First-principles data

formula & symmetry & system & functional & remark & result \\
\hline
Y4As3Te & P63/mmc & Cl substituting for Te, 1 in 6 & PBEsol & - & substitution energy E$_{sub}$ 0.09 eV \\
MoSe$_{8}$TaW$_{2}$ & #187 & neutral lithium interstitial, vs. pure elements, 36 atoms/cell & HSE06 & doubtful: it includes the strain energy of another functional's geometry & ΔE$_{f}$ -0.39 eV \\
Bi6Se4S2Te3 & Cm & - & GAM & - & hole effective mass (harmonic mean over directions) 0.819 m₀ \\
Mg2Zn3S4Te & R3m & (11-20) surface, 5.9 Å film & HSE06 & - & average distance from each atom to its closest neighbor 2.361 Å; film thickness measured between the outermost atomic centers 5.096 Å; minimum nearest-neighbour distance 2.251 Å \\
Au$_{2}$Sn$_{3}$ & #167 & - & r2SCAN+D3(BJ) & - & density of states N(E) averaged over approximately E$_{F}$ ± 0.2 eV 0.410 states/eV per atom \\
Ru3NiAl6 & Amm2 & neutral Ru vacancy (next to 9 Al, 4 Ni and 1 Ru), 30-atom cell & LDA & - & density of states N(E) averaged over approximately E$_{F}$ ± 0.4 eV 0.310 states/eV per atom \\
Hf$_{3}$In$_{2}$PdPt$_{2}$Zn & #8 & neutral zinc-on-hafnium antisite (13-fold site), simulation box of 27 atoms & HISS & doubtful: a label or description may not fit the structure that was computed & density of states N(E) averaged over approximately E$_{F}$ ± 0.4 eV 0.309 states/eV per atom \\
Li7VN4 & P42/nmc & - & DD-RSH-CAM & - & calculated width of the largest electronic gap close to E$_{F}$ 4.516 eV; calculated electronic gap between occupied and empty levels 4.516 eV \\
Mg2Cd3STe4 & Cm & Sb substituting for Mg, 1 in 6 & r²SCAN & - & cell length a 7.830 Å; unit-cell edge length b 22.74 Å; lattice constant c 4.513 Å; mean dopant–nearest-neighbour distance 2.769 Å; relative variation of the volume per atom 1.653 % \\
MoV$_{10}$ & #12 & (1 0 0) surface, 15.9 Å thick film & r²SCAN & - & WF 3.63 eV \\
thortveitite-type scandium pyrogermanate & - & chromium substitutional on germanium, 1 of 6 replaced & r2SCAN+rVV10 & doubtful: it includes the strain energy of another functional's geometry & substitution energy E$_{sub}$ -0.56 eV \\
C$_{4}$CrHf$_{2}$Ti & #12 & (0 1 0) surface, 6.3 Å thick film & r²SCAN & doubtful & surface formation energy 3.23 J m-2 \\
delta-Al$_{3}$Pd$_{2}$ & #164 & silver substitutional on palladium, doped with 3.57% silver & r²SCAN & - & cell length a 4.213 Å; lattice constant c 5.185 Å; average of the 11 shortest interatomic distances from the doping site 2.739 Å; relative variation of the volume per atom 0.310 % \\
TiFeSi & Pnma & neutral Fe-on-Si antisite, 24-atom cell & PBEsol & - & density of states N(E) averaged over approximately E$_{F}$ ± 0.4 eV 0.785 states/eV per atom \\
Cr$_{2}$MnO$_{8}$ & #147 & 2D form, layer count 2 & HISS & - & calculated VBM–CBM gap 3.43 eV \\
ordered Sr$_{0.5}$Ca$_{1.5}$Zn & #99 & copper substitutional on zinc (next to 4 Ca and 4 Sr), 1 of 8 replaced & r²SCAN & - & cell length a 3.746 Å; lattice constant c 13.50 Å; average of the 8 shortest interatomic distances from the doping site 3.184 Å; relative variation of the volume per atom -0.802 % \\